Calculated properties

Task: estimate the HISS result for orthorhombic Br$_2$Cl$_2$Cs$_2$Pt in #25 (-3% equibiaxial strain in (001), other strain components zero).
Answer: wavenumber of the lowest-lying optical phonon at the Brillouin zone centre (negative if imaginary) 52.38 cm-1

Task: estimate the DFT (LDA) result for monoclinic I$_2$SeSn$_3$Te in #8.
Answer: electron band mass 0.23 m_e

Q: What does PET-OMat-S (machine-learned potential) give for cubic CoMgSb in #216?
A: The atomic volume is 19 Å³/atom.

Q: What does r²SCAN+rVV10 give for tetragonal AlBCu$_2$Se$_4$ in #82?
A: The harmonic mean of the directional hole effective masses is 0.520 m_e.